Simulation summary

Within PBEsol, a Eu atom occupying a Ba lattice site in BaFeNiP2 [Imm2] (1/6 substitution) is found to have a density of states within about 0.4 eV of the Fermi level of 0.775 states/eV per atom, a spin polarisation near the Fermi level of 13.63 %, a net spin moment of the cell of 6.983 μB and a largest spin moment on one atom of 6.799 μB.

Al substituting for In in MgCu4In [F-43m] (1 in 4) was studied in PBEsol, where its density of states within about 0.4 eV of the Fermi level equals 0.396 states/eV per atom.

HfTa2Rh3Zn6 [Cmm2] was studied in PBEsol, where its density of states within about 0.4 eV of the Fermi level equals 0.499 states/eV per atom, its shear modulus (Hill average) equals 60.33 GPa, its Young's modulus (Hill average) equals 159.9 GPa, its highest zone-centre vibration of the computed cell equals 209.1 cm⁻¹, its energy of mixing from TaRhZn2 and HfRhZn2 in the P4mm structure equals 7.621 meV/atom and its Poisson's ratio (Hill average) equals 0.325.

Within r2SCAN, Ca2Ga4SnGe [Cmmm] is found to have a density of states within about 0.4 eV of the Fermi level of 0.409 states/eV per atom and an energy of mixing from CaGa2Sn and CaGa2Ge in the P4/mmm structure of 5.790 meV/atom.

WTiMo2Se8 [Imm2] was studied in HSE06, where its density of states within about 0.4 eV of the Fermi level equals 0.201 states/eV per atom.

N substituting for S in TiS [P-6m2] (1 in 18) was studied in HSE06, where its density of states within about 0.4 eV of the Fermi level equals 0.187 states/eV per atom.

Within SOGGA, a neutral Y self-interstitial in Y2Cu2Ga [C2/m] (simulation box of 35 atoms) is found to have a density of states within about 0.4 eV of the Fermi level of 0.774 states/eV per atom.

Within BEEF-vdW, a Cl atom occupying a Te lattice site in Cu2HgGeSe2Te2 [C2] (1/8 substitution) is found to have a density of states within about 0.4 eV of the Fermi level of 0.313 states/eV per atom.

Within rev-vdW-DF2, Sr substituting for Ca in BaCaIr2N2 [P-4m2] (1 in 4) is found to have a density of states within about 0.4 eV of the Fermi level of 0.339 states/eV per atom.

Ca substituting for Mg in MgNiP [P4/nmm] (1 in 16) was studied in r2SCAN+rVV10, where its density of states within about 0.4 eV of the Fermi level equals 0.535 states/eV per atom.

Mn substituting for Co in CoB [I41/amd] (1 in 16) was studied in r2SCAN, where its density of states within about 0.4 eV of the Fermi level equals 0.475 states/eV per atom, its spin polarisation near the Fermi level equals -32.34 %, its net spin moment of the cell equals 6.704 μB and its largest spin moment on one atom equals 2.072 μB.

An ultrathin sheet of HfTaS2Se2 was studied in r2SCAN, where its density of states within about 0.4 eV of the Fermi level equals 0.360 states/eV per atom.

Mn6CN2 [P-31m] was studied in HSE06, where its density of states within about 0.4 eV of the Fermi level equals 0.362 states/eV per atom, its spin polarisation near the Fermi level equals -29.01 % and its largest spin moment on one atom equals 3.085 μB.

A Ga atom occupying a Ti lattice site in TiN (1/16 substitution) was studied in LAK, where its density of states within about 0.4 eV of the Fermi level equals 0.373 states/eV per atom.

An Au atom occupying a Zn lattice site (next to 4 Ag and 8 Zn) in Ag4Zn5 [I4/mmm] (1/15 substitution) was studied in HSE06 (remark: doubtful), where its density of states within about 0.4 eV of the Fermi level equals 0.224 states/eV per atom.

Within r2SCAN, a neutral Al-on-Ga antisite (site 3 of 3) in Sc2Ga8Al [P4/mmm] (44-atom cell) is found to have a density of states within about 0.4 eV of the Fermi level of 0.334 states/eV per atom.

Within HSE12s, a Zn atom occupying a Fe lattice site in MnFeSi2 [P4/mmm] (1/8 substitution) is found to have a density of states within about 0.4 eV of the Fermi level of 0.180 states/eV per atom.

A neutral H interstitial in Zr5Ge4 [P63/mcm] (simulation box of 36 atoms) was studied in optPBE-vdW, where its density of states within about 0.4 eV of the Fermi level equals 0.476 states/eV per atom.

FeCoNi3 [P3m1] was studied in HSE12, where its density of states within about 0.4 eV of the Fermi level equals 0.359 states/eV per atom, its spin polarisation near the Fermi level equals -46.12 % and its largest spin moment on one atom equals 3.147 μB.

AuCu4Zn4 [I4/mmm] was studied in HSE06, where its density of states within about 0.4 eV of the Fermi level equals 0.234 states/eV per atom.

A Ni atom occupying a Cu lattice site in MgYCu4 [F-43m] (1/16 substitution) was studied in HSE06, where its density of states within about 0.4 eV of the Fermi level equals 0.393 states/eV per atom.

A N atom occupying an O lattice site (site 2 of 2) in LiRuO3 [C2/m] (5.56% N substitution) was studied in r2SCAN, where its density of states within about 0.4 eV of the Fermi level equals 0.419 states/eV per atom.

Within TM, Sb substituting for Te (site 3 of 5) in triclinic IrTe2 [P-1] (1 in 30) is found to have a density of states within about 0.4 eV of the Fermi level of 0.438 states/eV per atom.

A neutral Sr vacancy in SrAuZn2Sn [I4mm] (25-atom cell) was studied in r2SCAN+D3(BJ)+SOC, where its density of states within about 0.4 eV of the Fermi level equals 0.376 states/eV per atom.

The neutral Pd vacancy in MgPd2Cu [P4/mmm] (simulation box of 32 atoms) was studied in HSE06, where its density of states within about 0.4 eV of the Fermi level equals 0.201 states/eV per atom.

Within PBEsol, a Cd atom occupying a Zn lattice site (site 3 of 3) in Ti2Zn5Sn [Pbam] (1/20 substitution) is found to have a density of states within about 0.4 eV of the Fermi level of 0.429 states/eV per atom.

The neutral Rh vacancy in Mo2IrRh [Pmm2] (simulation box of 32 atoms) was studied in HSE06, where its density of states within about 0.4 eV of the Fermi level equals 0.632 states/eV per atom.

δ′-NbN [P63/mmc] was studied in TPSS, where its density of states within about 0.4 eV of the Fermi level equals 0.221 states/eV per atom.

TaNb3Zn12 [P-6m2] was studied in r2SCAN+D3(BJ)-ATM+SOC, where its density of states within about 0.4 eV of the Fermi level equals 0.530 states/eV per atom.

Within HSE06, Li substituting for Pd in SrRhPdP2 [I-4m2] (1 in 5) is found to have a density of states within about 0.4 eV of the Fermi level of 0.430 states/eV per atom.

Within MS0, the neutral S vacancy (site 2 of 2) in Y8CSe3S4 [R-3m] (simulation box of 32 atoms) is found to have a density of states within about 0.4 eV of the Fermi level of 0.363 states/eV per atom.

Within HISS, an In atom occupying a Sn lattice site in NiAs-type SnCu [P63/mmc] (6.25% In substitution) is found to have a density of states within about 0.4 eV of the Fermi level of 0.232 states/eV per atom.